Calculated properties

formula & space group & case & method & remark & result & observed \\
\hline
Mg2Au4AlGa & P-6m2 & 2 + 2 superlattice & GGA-PBEsol & - & formation enthalpy -0.51 eV/atom & - \\
Ca2LaGeN & P4/mmm & - & GGA-PBEsol & - & bulk modulus 70 GPa & - \\
tetragonal Lu$_2$NbVCo$_8$ & P-4m2, #115 & 1 + 1 superlattice & LDA & - & density of states N(E) averaged over approximately E$_F$ ± 0.4 eV 1.431 states/eV per atom; maximum atom-resolved spin moment 0.000 Bohr magnetons & - \\
Lu2H2ClI3 & P3m1 & - & LDA & - & electron effective mass 0.67 m0 & - \\
ZrHf2Se & Cmcm & - & r²SCAN & - & formation enthalpy -0.70 eV/atom & - \\
AlS & I4/mmm & - & TASK & - & calculated electronic band gap 1.63 eV & - \\
SnTeSe & P3m1 & 3 + 3 superlattice & rev-vdW-DF2 & doubtful & lattice constant c 18.34 angstrom & - \\
tetragonal LaNiSiN & P4/nmm, #129 & - & r²SCAN+rVV10 & - & calculated electronic band gap 0.00 eV & - \\
cubic LaYOs$_4$ & F-43m, #216 & 1 + 1 superlattice & HSE06 & - & density of states N(E) averaged over approximately E$_F$ ± 0.4 eV 0.793 states/eV per atom & - \\
monoclinic BiTeSe & C2/m, #12 & - & LDA & - & calculated electronic band gap 0.00 eV & - \\
monoclinic YPtSiGe & C2/m, #12 & 2 + 2 superlattice & PET-OMAD-S (machine-learned potential) & - & Voigt–Reuss–Hill shear modulus 36.83 GPa; polycrystalline Young's modulus (Hill) 100.1 GPa; Hill-averaged Poisson ratio 0.359; aggregate compressional wave velocity V$_P$ 4.391 km/s; transverse sound velocity v$_t$ of the polycrystalline aggregate 2.062 km/s; Debye temperature from elastic constants 261.5 K & - \\
orthorhombic Co$_3$Ni$_3$Cu$_2$ & Pmm2, #25 & 1 + 1 superlattice & MACE-MPA-0 (machine-learned potential) & - & formation enthalpy 0.07 eV/atom & - \\
tetragonal In$_2$Ga$_2$P$_2$AsSb & P-4, #81 & 2 + 2 superlattice & r²SCAN & - & formation enthalpy -0.34 eV/atom & - \\
monoclinic Sn$_2$Ge$_2$SSe$_3$ & Pm, #6 & 4 + 4 superlattice & r²SCAN+rVV10 & - & volume 24.9 A^3/atom & - \\
monoclinic CsRbC$_2$N$_2$ & Pc, #7 & 2 + 2 superlattice & GGA-PBEsol & - & electron effective mass 0.79 m0 & - \\
monoclinic MgAlGaSe$_4$ & P2, #3 & 2 + 2 superlattice & r²SCAN & - & electron effective mass 0.21 m0 & - \\
trigonal AgGaS$_2$ & P3m1, #156 & - & GGA-PBEsol & - & formation enthalpy -0.42 eV/atom & AgGaS2 (I-42d): formation enthalpy = -302.8 kJ/mol (298 K, EMF) \\
Sr2LiCuP2 & Pmm2 & 1 + 1 superlattice & r²SCAN & - & formation enthalpy -0.99 eV/atom & - \\
monoclinic ZrSnS$_4$ & C2/m, #12 & - & r²SCAN+D3(BJ) & - & onset of the high-absorption region (α ≥ 10/μm) 1.908 eV; power reflection coefficient at 589 nm 33.06 %; n at 589 nm 3.491; extinction coefficient k at 589 nm 0.831; n at 193 nm 2.455; extinction coefficient k at 193 nm 2.288 & - \\
hexagonal Cu$_3$Ru$_3$Ir$_2$ & P-6m2, #187 & 1 + 1 superlattice & rev-vdW-DF2 & - & density of states N(E) averaged over approximately E$_F$ ± 0.4 eV 1.223 states/eV per atom & - \\
CaPbCu4O6 & Pmm2 & 1 + 1 superlattice & r²SCAN & - & formation enthalpy -1.16 eV/atom & - \\
monoclinic Hf$_4$InGa & C2/m, #12 & - & BEEF-vdW & - & density of states N(E) averaged over approximately E$_F$ ± 0.4 eV 0.517 states/eV per atom & - \\
orthorhombic Sr$_4$Hg$_3$Ga & Pmm2, #25 & - & PET-OMat-S (machine-learned potential) & - & formation enthalpy -0.46 eV/atom & - \\
Co4NiPt & Pmn21 & 2 + 2 superlattice & SevenNet-0 (machine-learned potential) & - & formation enthalpy -0.02 eV/atom & - \\